Computed values

compound; symmetry; system; method; remark; result
Sc4PAsSb2; P2/m; neutral As interstitial, 32-atom cell; PBEsol; -; electronic density of states near the Fermi level (within about 0.4 eV) 0.336 states/eV per atom
ScV3O6; #146; -; r2SCAN; -; "volumetric mass density 4.655 g/cm³; mean nearest-neighbor separation 1.988 Å; lattice parameter a 5.093 Å; c 14.00 Å; average bond length from V to its 6 closest atoms 2.027 Å; average bond length from Sc to its 6 closest atoms 2.124 Å"
CsAlH2; Cmcm; (100) surface, 5.9 Å film; vdW-DF3-opt2; -; CBM depth below vacuum 1.79 eV
wurtzite-stannite Cu2CdSiS4; -; bismuth-on-sulfur substitution (site 1 of 3), 1-in-16 replacement; r2SCAN+D4; -; "total magnetization of the cell 1 μB; largest local spin magnetic moment μ_spin 0.191 μB"
Cr5S8; #12; oxygen-on-sulfur substitution (site 2 of 3), 1-in-16 replacement; r2SCAN; not the ground state; energy of substitution -1.65 eV
In3Ga2AlAs6; P1; S substituting for As (site 1 of 3), 1 in 18; HSE06; doubtful; energy of substitution 0.55 eV
MgZn6O7; #146; neutral vacancy on the oxygen sublattice (site 2 of 3), supercell of 28 atoms; LDA; -; "computed largest gap near EF 1.920 eV; computed electronic gap between occupied and empty levels 1.920 eV"
Ni3Cu2Ga; #12; -; PBEsol; -; volume 11.1 Å³ per atom